First-principles data

monoclinic PdGeSb2S6 (C2/m, #12); r2SCAN+rVV10; magnetic moment per atom: 0.0 Bohr magnetons per atom
tetragonal Nb12CrO10 (I4mm, #107); DFT-r2SCAN; formation energy: -1.9 eV per atom
Sr2CaPbO (P4/mmm), start: HSE06; G0W0 from HSE06 with spin-orbit coupling; G0W0 class margin: 0.33 eV; E_inv (G0W0, negative for inverted bands): -0.33 eV; lasting inversion energy from one-shot GW: -0.33 eV
orthorhombic NbSc2LaS6 (Cmcm, #63); r2SCAN+rVV10; cell volume per atom: 23 Å³ per atom
trigonal MoSnN (P-3, #147); r2SCAN+rVV10; magnetic moment per atom: 0.0 Bohr magnetons per atom
trigonal GaInMn6Zr2Hf2 (P-3m1, #164); DFT-r2SCAN; maximum local magnetic moment: 3.50 Bohr magnetons; net magnetization: 0.00 T; abs((N_↑ − N_↓)/(N_↑ + N_↓)) at E_F: 0.00 %; energy by which FM order is favored over the best competing order: -21.7 meV per magnetic atom
NbFe2Rh3 (P-3m1); DFT-r2SCAN; density: 10.18 g/cm3; energy relative to the most stable decomposition products: 81 meV atom⁻¹; cohesive energy: 5.65 eV per atom; electronic density of states at the Fermi level N(E_F): 0.64 per eV per atom
hexagonal Ir3NiCr2 (P-62m, #189), double counting: fixed, bands: pbesol, kelvin: 600; PBEsol+DMFT at 600 K with a fixed double counting, paramagnetic; DMFT spectral gap in the paramagnetic state: 0.0 eV; DMFT mass enhancement 1/Z: 1.60; DMFT Sommerfeld coefficient C_el/T per formula unit: 29.8 mJ/(mol K²); maximum persistent local magnetic moment along one axis in the paramagnetic state (DMFT): 0.83 Bohr magnetons; maximum DMFT instantaneous local moment √⟨m_z²⟩: 2.29 Bohr magnetons
rhombohedral Ag3LuBr6 (R-3m, #166); r2SCAN+rVV10; formation energy: -1.0 eV per atom
monoclinic MoNb2ZrAs4 (Pm, #6); DFT-r2SCAN; computed E_gap: 0.0 eV
orthorhombic Cs2GeSi (Ibca, #73); DFT-r2SCAN; cell volume per atom: 38 Å³ per atom
cubic Li8TeCl6 (Fm-3m, #225); r2SCAN+rVV10; magnetic moment per atom: 0.0 Bohr magnetons per atom